calcium hafnium zirconium phosphide Ca2HfZrP4 (P2/m) / DFT (r2SCAN) / distance between the nearest hafnium and phosphorus atoms: 2.65 angstrom / distance between the nearest zirconium and phosphorus atoms: 2.67 angstrom / distance between the nearest calcium and phosphorus atoms: 2.87 angstrom
Am(NO3)(SO4)·3H2O (P2_1/m) / r2SCAN+rVV10 shifted to the HSE06 gap / photon energy at which the direct absorption coefficient reaches 1 μm⁻¹: 3.52 eV / computed offset of the absorption onset above the band gap: 0.00 eV / photon energy at which the direct absorption coefficient reaches 10 μm⁻¹: 7.80 eV / absorption coefficient at 589 nm from direct transitions: 0.00 per μm / maximum theoretical PV efficiency for a 0.5-micrometer-thick absorber (direct absorption only): 0.7 %
silver scandium selenide Ag5ScSe4 (C2/m) / DFT (r2SCAN) / ratio of bulk to shear moduli (K/G): 4.60 / longitudinal wave speed cL: 3.42 km/s / vt: 1.40 km/s / vm: 1.59 km/s / T_Debye: 171 K / minimum lattice thermal conductivity: 0.45 W m-1 K-1
Sr3Au2 (R-3) / DFT (r2SCAN) / 11 component of the elastic stiffness tensor in Voigt notation: 42.2 GPa / 12 component of the elastic stiffness tensor in Voigt notation: 17.8 GPa / 13 component of the elastic stiffness tensor in Voigt notation: 26.0 GPa / 33 component of the elastic stiffness tensor in Voigt notation: 50.0 GPa / 44 component of the elastic stiffness tensor in Voigt notation: 11.7 GPa / 14 component of the elastic stiffness tensor in Voigt notation: -1.2 GPa
Ba3InP (C2/m) / r2SCAN+rVV10 / average volume per atom: 41 Å³/atom
Zn7Al6 intermetallic (R-3m) / DFT (r2SCAN) / Zn 3d electron count per atom (filled states): 9.9 / centre of gravity of the occupied Zn 3d states with respect to the Fermi energy: -8.25 eV / Al 3p electron count per atom (filled states): 2.6 / centre of gravity of the occupied Al 3p states with respect to the Fermi energy: -4.44 eV
MgPd12Bi3 (P4/mmm) / DFT (r2SCAN) / G: 46.1 GPa / Young modulus: 125 GPa / ν: 0.35 / crystal density: 12 g/cm3 / bulk modulus under hydrostatic loading: 142 GPa / universal anisotropy factor AU: 0.25
C6H10N4O6 (C2/c) / r2SCAN+rVV10 / electron effective mass in a direction tilted 2 degrees from the c axis: 11 m_e / electron effective mass along b: 26 m_e / electron effective mass at 2° from the normal to the bc plane: 44 m_e
La4AuAl3 intermetallic (P4/mmm) / DFT (r2SCAN) / worst-axis ρ0λ: 23.5 ×10⁻¹⁶ Ω m²
cerium platinum silicide CePtSi2 (Cmcm) / DFT (r2SCAN) / mean imaginary part of the interband dielectric function from 800 to 2500 nm: 36
YAgZn2 intermetallic (Cmcm) / DFT (r2SCAN) / 44 component of the elastic stiffness tensor in Voigt notation: 18.8 GPa / 55 component of the elastic stiffness tensor in Voigt notation: 42.3 GPa / 66 component of the elastic stiffness tensor in Voigt notation: 12.6 GPa
zinc gallium chromium selenide Zn3Ga2Cr12Se24 (I-4m2) / DFT (r2SCAN) / energy separation between the spin-up and spin-down valence band maxima: 0.16 eV / fully spin-polarised energy range at the bottom of the conduction band: 0.43 eV
zirconium niobium telluride Zr2NbTe6 (C2/m) / r2SCAN+rVV10 / G: 15.0 GPa / Young modulus: 38.2 GPa / ν: 0.27 / crystal density: 6.33 g/cm3 / bulk modulus under hydrostatic loading: 26.1 GPa / universal anisotropy factor AU: 3.2
4H-BaMnO3 (P63/mmc) / r2SCAN+U / Ba 5p electron count per atom (filled states): 5.9 / occupied Ba 5p band center relative to the valence band maximum: -10.21 eV / Mn 3d electron count per atom (filled states): 4.8 / occupied Mn 3d band center relative to the valence band maximum: -3.73 eV / O 2p electron count per atom (filled states): 5.1 / occupied O 2p band center relative to the valence band maximum: -2.18 eV
CeK2As2O6 (P-3m1) / DFT (r2SCAN) / principal EFG component Vzz at the As site: -24.5 ×10²¹ V/m² / arsenic electric field gradient (EFG) asymmetry parameter: 0.00 / absolute value of eQV_zz/h at the arsenic nucleus: 185 MHz / highest NQR transition frequency for As: 92.3 MHz / principal EFG component Vzz at the O site: 9.29 ×10²¹ V/m² / oxygen electric field gradient (EFG) asymmetry parameter: 0.12
strontium copper silver silicide SrCuAgSi2 (I-4m2) / DFT (r2SCAN) / formation energy: -0.3 eV per atom